| Formula | Symmetry | Case | Method | Remark | Work function [eV] |
|---|---|---|---|---|---|
| V4CrCo | P4/mmm | (110) surface, 6.1 Å film | r2SCAN+rVV10 | doubtful | 4.78 |
| AlY2Zn2 (100) | P4/mbm, tetragonal | t_film = 13.8 Å | WC | - | 2.30 |
| BaS3V (010) | Cmc21, orthorhombic | t_film = 22.8 Å | GGA-PBEsol | - | 3.45 |
| CoPd2 (001) | I4/mmm, tetragonal | t_film = 5.5 Å | r2SCAN meta-GGA | doubtful | 4.66 |
| B2Mo2V (101) | P4/mbm, tetragonal | t_film = 8.2 Å | GGA-PBEsol | - | 4.02 |
| RhScSi3 (100) | Cmmm, orthorhombic | t_film = 3.9 Å | HSE06 hybrid DFT | doubtful | 4.59 |
| TiV5 (100) | Cmmm, orthorhombic | t_film = 8.6 Å | HSE06 hybrid DFT | - | 4.94 |
| Au7CuAl2 | I4/mmm | (100) surface, 6.2 Å film | GGA-PBEsol | - | 4.75 |
| TaNbC2 | R3m | (11-20) surface, 6.2 Å film | N12 | - | 3.58 |
| C2PSnTa4 | - | slab model of the (11-20) surface, slab thickness of about 8 Å, indexed in the ordered cell, Sn atoms nearest the surface replaced with Si | GGA-PBEsol | - | 4.25 |
| HfTi2C3 | I4/mmm | (100) surface, 9.4 Å film | BEEF-vdW | - | 3.93 |
| C2Ga2MoTa3 (11-20) | P3m1, trigonal | t_film = 4.6 Å | r2SCAN meta-GGA | - | 3.82 |
| Co2PtRh (100) | I-4m2, tetragonal | t_film = 7.4 Å | optB88-vdW | - | 4.93 |
| BrHHfS | - | substitutional Ta impurity at the Hf site (TaHf) in a sheet, 1/9 substitution | GGA-PBEsol | doubtful | 4.71 |
| AgSb5Sn4 (110) | I4/mmm, tetragonal | t_film = 12.0 Å | DFT-LDA | - | 4.80 |
| AuBaSn3 (100) | I4mm, tetragonal | t_film = 7.5 Å | HSE12+SOC | - | 3.79 |